Calculated properties

r²SCAN gives YAP (yttrium orthoaluminate) (at 3 GPa) a distance from Y to its farthest first-shell neighbor of 2.570 Å and a relative volume change of -1.388 %.